Compound, Case, Theory, Remark, "Electron binding energy of occupied level 2, numbered downward from the highest with degenerate levels taken together [eV]", "Electron binding energy of occupied level 3, numbered downward from the highest with degenerate levels taken together [eV]", "Electron binding energy of occupied level 4, numbered downward from the highest with degenerate levels taken together [eV]", "Electron binding energy of occupied level 5, numbered downward from the highest with degenerate levels taken together [eV]", "Electron binding energy of occupied level 6, numbered downward from the highest with degenerate levels taken together [eV]", "Electron binding energy of occupied level 7, numbered downward from the highest with degenerate levels taken together [eV]"
gaseous SbMe2(NEtMe), name: (ethylmethylamido)dimethylantimony, G0W0@ωB97X-D3(BJ)//ωB97X-D3(BJ), not checked against measurements, 8.7, 10.7, 11.1, 12.3, 13.0, 13.7
gaseous Al(hfac), name: (hexafluoroacetylacetonato)aluminium, G0W0@ωB97X-D3(BJ)//ωB97X-D3(BJ), not checked against measurements, 10.7, 11.8, 13.4, 14.7, 15.5, 15.9
gaseous InHI2, name: hydridodiiodoindium, G0W0@ωB97X-D3(BJ)//ωB97X-D3(BJ), not checked against measurements, 9.9, 10.3, 11.0, 11.6, 14.5, 20.7
gaseous In(MeCp)Me2, name: dimethyl(methylcyclopentadienyl)indium, G0W0@ωB97X-D3(BJ)//ωB97X-D3(BJ), not checked against measurements, 8.0, 9.6, 11.1, 12.1, 12.3, 13.0
gaseous SnFBr3, name: tribromofluorotin, G0W0@ωB97X-D3(BJ)//ωB97X-D3(BJ), not checked against measurements, 11.8, 12.0, 13.2, 14.9, 15.0, 17.7
gaseous Sn(OMe)4, name: tetramethoxotin, G0W0@ωB97X-D3(BJ)//ωB97X-D3(BJ), not checked against measurements, 11.3, 11.6, 12.4, 14.9, 15.0, 15.5